Simulation summary

We ran r2SCAN+rVV10 with HSE06 band edges on antifluorite lithium oxide (111)/hexagonal gallium nitride (0001)A and found that its valence band lineup (Li2O measured from GaN) is -1.28 eV and its conduction band lineup (Li2O measured from GaN) is 2.19 eV.

When trigonal tin diselenide (0001)/monazite-type lanthanum vanadate (010) is calculated with r2SCAN+rVV10 with HSE06 band edges, the valence band lineup (SnSe2 measured from LaVO4) is 1.73 eV and the conduction band lineup (SnSe2 measured from LaVO4) is -2.12 eV.

We ran r2SCAN+rVV10 with HSE06 band edges on cubic potassium bromide (100)/cubic magnesium ditelluride (100) and found that its valence band lineup (KBr measured from MgTe2) is -1.40 eV and its conduction band lineup (KBr measured from MgTe2) is 2.37 eV.

We ran r2SCAN+rVV10 with HSE06 band edges on cubic strontium fluoride (110)/orthorhombic Sr2SnS4 (010) and found that its valence band lineup (SrF2 measured from Sr2SnS4) is -3.75 eV and its conduction band lineup (SrF2 measured from Sr2SnS4) is 1.73 eV.

When trigonal magnesium chloride (0001)/hexagonal tungsten diselenide (0001) is calculated with r2SCAN+rVV10 with HSE06 band edges, the valence band lineup (MgCl2 measured from WSe2) is -3.89 eV and the conduction band lineup (MgCl2 measured from WSe2) is 1.69 eV.

When P42/mnm MgF2(100) on R-3m RbDyO2(0001) is calculated with r2SCAN+rVV10 with HSE06 band edges (remark: 4f levels left out), the valence band lineup (MgF2 measured from RbDyO2) is -8.42 eV and the conduction band lineup (MgF2 measured from RbDyO2) is -3.82 eV.

We ran r2SCAN+rVV10 with HSE06 band edges on cubic calcium sulfide (100)/orthorhombic iron diphosphide (101) and found that its valence band lineup (CaS measured from FeP2) is -1.14 eV and its conduction band lineup (CaS measured from FeP2) is 0.641 eV.

When hexagonal zinc oxide (10-10)/cubic calcium oxide (100) is calculated with r2SCAN+rVV10 with HSE06 band edges, the valence band lineup (ZnO measured from CaO) is -0.0888 eV and the conduction band lineup (ZnO measured from CaO) is -2.88 eV.

When P63mc PbI2(0001) [4H polytype] on P63/m LaBr3(10-10) is calculated with r2SCAN+rVV10 with HSE06 band edges, the valence band lineup (PbI2 measured from LaBr3) is 0.977 eV and the conduction band lineup (PbI2 measured from LaBr3) is -1.23 eV.

We ran r2SCAN+rVV10 with HSE06 band edges on tetragonal magnesium fluoride (110)/tetragonal HgCdTe2 (100) [zincblende (110)], coincidence cell 2 and found that its valence band lineup (MgF2 measured from HgCdTe2) is -5.63 eV and its conduction band lineup (MgF2 measured from HgCdTe2) is 3.57 eV.

When P63mc ZnO(10-10) on P-3m1 Hf2N2S(0001) is calculated with r2SCAN+rVV10 with HSE06 band edges, the valence band lineup (ZnO measured from Hf2N2S) is -1.64 eV and the conduction band lineup (ZnO measured from Hf2N2S) is -0.872 eV.

We ran r2SCAN+rVV10 with HSE06 band edges on cubic lithium sulfide (110)/monoclinic alumina (100) and found that its valence band lineup (Li2S measured from Al2O3) is 2.00 eV and its conduction band lineup (Li2S measured from Al2O3) is -0.315 eV.

When cubic sodium chloride (100)/cubic zirconium oxysulfide (100) is calculated with r2SCAN+rVV10 with HSE06 band edges, the valence band lineup (NaCl measured from ZrOS) is -2.51 eV and the conduction band lineup (NaCl measured from ZrOS) is 0.694 eV.

We ran r2SCAN+rVV10 with HSE06 band edges on tetragonal AlInAs2 (100) [zincblende (110)]/cubic zirconia (110) and found that its valence band lineup (AlInAs2 measured from ZrO2) is 3.56 eV and its conduction band lineup (AlInAs2 measured from ZrO2) is -0.0404 eV.

When benitoite-type BaTiSi3O9 (0001)/tetragonal cadmium tin phosphide (101) is calculated with r2SCAN+rVV10 with HSE06 band edges, the valence band lineup (BaTiSi3O9 measured from CdSnP2) is -2.66 eV and the conduction band lineup (BaTiSi3O9 measured from CdSnP2) is 1.21 eV.

We ran r2SCAN+rVV10 with HSE06 band edges on orthorhombic perovskite sodium magnesium fluoride (101)/rhombohedral RbLaO2 (10-14) and found that its valence band lineup (NaMgF3 measured from RbLaO2) is -3.46 eV and its conduction band lineup (NaMgF3 measured from RbLaO2) is 1.40 eV.

When triclinic HZO (001) [baddeleyite (001)]/cubic carbon (100) is calculated with r2SCAN+rVV10 with HSE06 band edges, the valence band lineup (HfZrO4 measured from C) is -3.19 eV and the conduction band lineup (HfZrO4 measured from C) is -3.13 eV.

We ran r2SCAN+rVV10 with HSE06 band edges on hexagonal zinc oxide (10-10)/α-CdP2 (100), coincidence cell 3 and found that its valence band lineup (ZnO measured from CdP2) is -1.75 eV and its conduction band lineup (ZnO measured from CdP2) is -1.34 eV.

We ran r2SCAN+rVV10 with HSE06 band edges on cubic sodium chloride (100)/hexagonal lanthanum bromide (10-10) and found that its valence band lineup (NaCl measured from LaBr3) is -0.0372 eV and its conduction band lineup (NaCl measured from LaBr3) is 2.24 eV.

We ran r2SCAN+rVV10 with HSE06 band edges on Fm-3m SrF2(110) on P63mc InN(11-20), fit 3 and found that its valence band lineup (SrF2 measured from InN) is -4.08 eV and its conduction band lineup (SrF2 measured from InN) is 4.31 eV.

When antifluorite sodium oxide (111)/monoclinic ScAl3N4 (010) [wurtzite (11-20)] is calculated with r2SCAN+rVV10 with HSE06 band edges, the valence band lineup (Na2O measured from ScAl3N4) is 1.31 eV and the conduction band lineup (Na2O measured from ScAl3N4) is -0.141 eV.

When Fm-3m LiCl(100) on Fm-3m YN(100) is calculated with r2SCAN+rVV10 with HSE06 band edges, the valence band lineup (LiCl measured from YN) is -2.41 eV and the conduction band lineup (LiCl measured from YN) is 4.41 eV.

When wolframite-type nickel tungstate (120)/triclinic HZO (001) [baddeleyite (001)] is calculated with r2SCAN+rVV10 with HSE06 band edges, the valence band lineup (NiWO4 measured from HfZrO4) is 0.603 eV and the conduction band lineup (NiWO4 measured from HfZrO4) is -0.878 eV.

When P4mm BaTiO3(110) on F-43m GaAs(110) is calculated with r2SCAN+rVV10 with HSE06 band edges, the valence band lineup (BaTiO3 measured from GaAs) is -3.26 eV and the conduction band lineup (BaTiO3 measured from GaAs) is -1.28 eV.